Computed values

crystal; space group; method; result
Sr3MoN4; Pbca, #61; HSE06 hybrid DFT; "calculated smallest valence-to-conduction band separation at the same k-point 3.26 eV; calculated Eg^SOC 3.26 eV"
hexagonal YGaO3; P6_3cm, #185; r2SCAN meta-GGA; "elastic constant C11 239 GPa; elastic constant C12 111 GPa; elastic constant C13 145 GPa; elastic constant C33 317 GPa; elastic constant C44 110 GPa"
Ba2NiIr3O12; C2/m, #12; r2SCAN+U; site-projected magnetic moment of Ni -0.24 μ_B
LiAgIn2Se4; I-4; r2SCAN+rVV10; me* 0.17 m_e